Simulation summary

formula & symmetry & theory & atomic volume [Å3/atom] \\
\hline
orthorhombic MgTeY$_2$ & Cmcm, orthorhombic & r2SCAN+rVV10 & 28.9 \\
SrSn2O3 & Pcca & r2SCAN+rVV10 & 22.5 \\